With DFT-r2SCAN, we obtain for ordered Na$_{0.25}$Li$_{0.75}$HSe (space group P2) an average high-frequency dielectric constant of 3.138 and a n$_∞$ (orientational average) of 1.771.
With DFT-r2SCAN, we obtain for Li$_9$Sb$_2$As (space group Immm) (remark: doubtful) an average high-frequency dielectric constant of 8.320 and a n$_∞$ (orientational average) of 2.884.
With DFT-PBEsol, we obtain for Ga$_2$SiO$_5$ (space group Cmcm) an average high-frequency dielectric constant of 3.744 and a n$_∞$ (orientational average) of 1.935.
Calculations on ordered Al$_{1.5}$In$_{0.5}$O$_3$ (space group C2/m) with DFT-PBEsol yield an average high-frequency dielectric constant of 4.252 and a n$_∞$ (orientational average) of 2.062.
Calculations on IrPTe (space group Pmn2$_1$) with SOGGA (remark: doubtful) yield an average high-frequency dielectric constant of 18.32 and a n$_∞$ (orientational average) of 4.281.
Calculations on ordered Sn$_{0.25}$Si$_{0.5}$Ge$_{0.25}$Se$_2$ (space group C2) with DFT-PBEsol yield an average high-frequency dielectric constant of 7.587 and a n$_∞$ (orientational average) of 2.754.
With DFT-PBEsol, we obtain for Mg3HgSe4 (space group P-43m) an average high-frequency dielectric constant of 6.132, a n$_∞$ (orientational average) of 2.476 and a Δn (n$_e$ − n$_o$) of 0.000.
With DFT-PBEsol, we obtain for Sr2ZnNAs (space group P21/m) (remark: doubtful) an average high-frequency dielectric constant of 9.594 and a n$_∞$ (orientational average) of 3.098.
Calculations on Li$_3$PTe$_2$Se$_2$ (space group Pc) with DFT-r2SCAN yield an average high-frequency dielectric constant of 5.349 and a n$_∞$ (orientational average) of 2.313.
With DFT-PBEsol, we obtain for PtCaO$_3$ (space group P6$_3$22) an average high-frequency dielectric constant of 4.882 and a n$_∞$ (orientational average) of 2.210.
With DFT-PBEsol, we obtain for TiSi$_6$C$_7$ (space group Imm2) (remark: doubtful) an average high-frequency dielectric constant of 8.895 and a n$_∞$ (orientational average) of 2.982.
With DFT-PBEsol, we obtain for NaAgGaBO4 (space group I-4) an average high-frequency dielectric constant of 3.974 and a n$_∞$ (orientational average) of 1.994.
Calculations on Sn3Si3N8 (space group Cc) with DFT-r2SCAN yield an average high-frequency dielectric constant of 4.920 and a n$_∞$ (orientational average) of 2.218.
Calculations on Sb$_3$AsN$_4$O$_4$ (space group P1) with DFT-PBEsol yield an average high-frequency dielectric constant of 4.384 and a n$_∞$ (orientational average) of 2.094.
Calculations on AlSb (space group F-43m) with r²SCAN+D4 yield an average high-frequency dielectric constant of 10.22, a n$_∞$ (orientational average) of 3.197 and a Δn (n$_e$ − n$_o$) of 0.000. In the lab, it shows an electronic permittivity of 10.24 (cubic) and a refractive index of 3.4 (zincblende, 300 K).
Calculations on SnPbTi2O6 (space group I4mm) with DFT-PBEsol yield an average high-frequency dielectric constant of 6.925, an optical absorption threshold at 10 per micron of 2.524 eV, a spectral reflectance at 589 nm of 26.31 %, a RI at 589 nm of 3.105, an imaginary refractive index (589 nm) of 0.038 and a RI at 193 nm of 2.466.
Calculations on YbCs$_2$BrCl$_3$ (space group Immm) with DFT-PBEsol yield an average high-frequency dielectric constant of 2.733 and a n$_∞$ (orientational average) of 1.653.
Calculations on CuScSeS (space group Cm) with DFT-PBEsol yield an average high-frequency dielectric constant of 11.99 and a n$_∞$ (orientational average) of 3.462.
Calculations on AlMnSi (space group I4mm) with DFT-PBEsol (remark: doubtful) yield an average high-frequency dielectric constant of 21.64 and a n$_∞$ (orientational average) of 4.652.
Calculations on ordered Mg$_{0.25}$Zn$_{0.75}$CN$_2$ (space group R-3m) with DFT-PBEsol yield an average high-frequency dielectric constant of 4.600 and a n$_∞$ (orientational average) of 2.145.
With DFT-PBEsol, we obtain for ZrGeO4 (space group P4/nbm) an average high-frequency dielectric constant of 5.130, a n$_∞$ (orientational average) of 2.265 and a Δn (n$_e$ − n$_o$) of 0.009.
With DFT-PBEsol, we obtain for cubic CdS (space group F-43m) (remark: doubtful) an average high-frequency dielectric constant of 6.525 and a n$_∞$ (orientational average) of 2.554. As measured, it has an electronic permittivity of 5.27 (zincblende) and a refractive index of 2.5 (hawleyite, at 589 nm).
Calculations on Sr3Ca3HfO8 (space group C2/m) with DFT-PBEsol yield an average high-frequency dielectric constant of 3.671 and a n$_∞$ (orientational average) of 1.916.
Calculations on ScLu$_2$Mg$_3$N$_3$O$_3$ (space group C2/m) with HLE16 yield an average high-frequency dielectric constant of 5.423 and a n$_∞$ (orientational average) of 2.329.